| Compound | Space group | Case | Functional | Remark | Result |
|---|---|---|---|---|---|
| YVCoAu | Amm2 | at 5 GPa | DFT (PBE) | - | density of states within about 0.2 eV of the Fermi energy 0.702 states/eV per atom; Fermi velocity averaged over the Fermi surface 2.267 10⁵ m/s |
| Ag2PS4Sb | C2/m, no. 12 | - | DFT (PBEsol) | doubtful | density of states within about 0.2 eV of the Fermi energy 0.099 states/eV per atom |
| PbSe2Ta | P-6m2, no. 187 | -2% uniaxial strain along [11-20] | r2SCAN meta-GGA | - | density of states within about 0.2 eV of the Fermi energy 0.393 states/eV per atom; Fermi velocity averaged over the Fermi surface 5.494 10⁵ m/s; uniaxial stress (+ tensile, − compressive) -2.415 GPa |
| CdMg6Sn | P4/mmm, no. 123 | - | DFT-LDA | doubtful: the cell isn't fully relaxed | density of states within about 0.2 eV of the Fermi energy 0.402 states/eV per atom |